When BaLa₂MnS₅ (No. 140) is calculated with r2SCAN, the energy gain of noncollinear order over the lowest collinear state is 0.0 meV per magnetic atom, the non-collinear energy gain ΔE at fixed cell and atomic positions is 0.0 meV per magnetic atom, the stabilisation energy of non-coplanar magnetic order with respect to the lowest-energy planar or collinear order is 0.0 meV per magnetic atom, the E(trial's own order) − E(lowest order found, collinear or not) is 0.0 meV per magnetic atom, the net magnetic moment per magnetic atom with unconstrained spin directions is 0.00 μB and the net magnetization after relaxing the spin orientations is 0.00 T. When Fe₂Mn₅S₈ (No. 111) is calculated with r2SCAN, the energy gain of noncollinear order over the lowest collinear state is 1.2 meV per magnetic atom, the non-collinear energy gain ΔE at fixed cell and atomic positions is 1.2 meV per magnetic atom, the stabilisation energy of non-coplanar magnetic order with respect to the lowest-energy planar or collinear order is 0.0 meV per magnetic atom, the E(trial's own order) − E(lowest order found, collinear or not) is 1.2 meV per magnetic atom, the spin-spin angle θij of the nearest noncollinear pair is 138 degrees and the net magnetic moment per magnetic atom with unconstrained spin directions is 1.86 μB. When FeCr3S6 (R3) is calculated with r2SCAN, the energy gain of noncollinear order over the lowest collinear state is 0.0 meV per magnetic atom, the non-collinear energy gain ΔE at fixed cell and atomic positions is 0.0 meV per magnetic atom, the stabilisation energy of non-coplanar magnetic order with respect to the lowest-energy planar or collinear order is 0.0 meV per magnetic atom, the E(trial's own order) − E(lowest order found, collinear or not) is 0.0 meV per magnetic atom, the net magnetic moment per magnetic atom with unconstrained spin directions is 1.00 μB and the net magnetization after relaxing the spin orientations is 0.25 T. When As₂Mn (No. 205) is calculated with r2SCAN, the energy gain of noncollinear order over the lowest collinear state is 0.0 meV per magnetic atom, the non-collinear energy gain ΔE at fixed cell and atomic positions is 0.0 meV per magnetic atom, the stabilisation energy of non-coplanar magnetic order with respect to the lowest-energy planar or collinear order is 0.0 meV per magnetic atom, the E(trial's own order) − E(lowest order found, collinear or not) is 0.0 meV per magnetic atom, the net magnetic moment per magnetic atom with unconstrained spin directions is 3.01 μB and the net magnetization after relaxing the spin orientations is 0.63 T.